Simulation summary

compound	space group	system	experimental value	method	remark	calculated E<sub>gap</sub> [eV]
VWGe	P-62m, hexagonal	-	-	HSE06	-	0.0
sphalerite-type CdSe	-	-	band gap = 1.7 eV (sphalerite, 300 K, direct)	PBE0	-	2.1
MgCd<sub>2</sub>O<sub>3</sub>	P-3m1, trigonal	-	-	HSE06	-	2.0
LuZrTi<sub>4</sub>Co<sub>6</sub>	I4/mmm, tetragonal	-	-	WC	-	0.0
BaSr<sub>2</sub>As<sub>2</sub>	P-3m1, trigonal	-	-	LDA+SOC	-	1.3
Mg2SnPbS2Se2	Cm	+1% uniaxial strain along [001]	-	HSE06	-	1.6
ZrTaFe<sub>2</sub>	P4/mmm, tetragonal	-	-	HISS	-	0.0
Mg<sub>3</sub>ZnO<sub>4</sub>	P3m1, trigonal	under uniaxial strain of +2% in the [0001] direction	-	HSE06	-	3.7
Al<sub>7</sub>N<sub>2</sub>P<sub>5</sub>	R3m, rhombohedral	in the unit cell of Ga<sub>7</sub>N<sub>2</sub>P<sub>5</sub>	-	HSE06	-	1.1
ZrAg<sub>5</sub>O<sub>3</sub>	P31m, trigonal	-	-	vdW-DF	-	0.0
Hg<sub>2</sub>Ge<sub>2</sub>P<sub>3</sub>As	C2, monoclinic	-	-	HSE06	-	0.5
Sc2GeSb	R-3m	on the lattice of Sc2SnSb	-	HSE06	-	0.0
Ru2Pt	P-62m	-	-	vdW-DF2	-	0.0
C49-TiSi<sub>2</sub>	-	biaxial ε<sub>∥</sub> = +1%, (100) plane	unstrained TiSi2 (C49, Cmcm): band gap = 0 eV (metallic, no gap)	OFR2	-	0.0
VAu<sub>5</sub>	P4/mmm, tetragonal	-	-	TM	not the ground state; doubtful	0.0
GaAlAsBi	P3m1, trigonal	in the unit cell of GaAlAsSb	-	HISS	-	0.0
Ag4Pt2InAl	P-6m2	-	-	HSE06	-	0.0
CaAu<sub>2</sub>Se<sub>2</sub>	P-3m1, trigonal	in the unit cell of CaAg<sub>2</sub>Se<sub>2</sub>	-	GGA-PBEsol	-	0.0
BeAu<sub>2</sub>SiSe<sub>4</sub>	I-42m, tetragonal	-	-	r²SCANh	-	0.9
Cd<sub>2</sub>GeSiP<sub>4</sub>	I-4, tetragonal	-	-	r²SCAN	-	1.6
Sc<sub>3</sub>AlN<sub>4</sub>	I4/mmm, tetragonal	P = 5 GPa	-	vdW-DF-C09	-	0.3
AuAgIn<sub>2</sub>O<sub>4</sub>	P-6m2, hexagonal	P = 4 GPa	-	GGA-PBEsol	-	0.0
InAl<sub>2</sub>P<sub>3</sub>	I-4m2, tetragonal	-	-	GGA-PBEsol	-	1.5
Ga<sub>3</sub>AlN<sub>3</sub>As	P3m1, trigonal	[1-100], [11-20] shear strain component = +3.6%	-	GGA-PBEsol	-	0.0
V<sub>3</sub>Ag	Cmmm, orthorhombic	in the unit cell of Mo<sub>3</sub>Ag	-	vdW-DF-cx	-	0.0
zincblende SnGe	-	+4.5% biaxial (001) strain at constant perpendicular cell length	-	LDA	-	0.0
VPd<sub>7</sub>	Fm-3m, cubic	-	-	HISS	-	0.0
CuMgBi	C2/m	-	-	HSE06	-	0.0
RuRhPtAl<sub>3</sub>	Amm2, orthorhombic	biaxial ε<sub>∥</sub> = -1.5%, (001) plane	-	HSE12	-	0.0
CdI2-type VI<sub>2</sub>	-	under uniaxial strain of +1.5% in the [1-100] direction	-	r²SCAN+rVV10	-	1.9
Sc<sub>4</sub>Pt<sub>4</sub>BiSb<sub>3</sub>	P-43m, cubic	-	-	r²SCANh	-	1.0
orthorhombic SnSe	Pnma, orthorhombic	-	band gap = 0.9 eV (orthorhombic)	PBEsol0	-	1.6